{"formula": "ferroelectric orthorhombic HfO2", "case": "Sr_Hf–Mg_Hf center", "xc": "HSE06", "E_b (E_F = E_v + E_g/2, energy cost of separating the pair) [eV]": -0.56, "E_b (n-type limit, E_F = E_c, energy cost of separating the pair) [eV]": -0.56}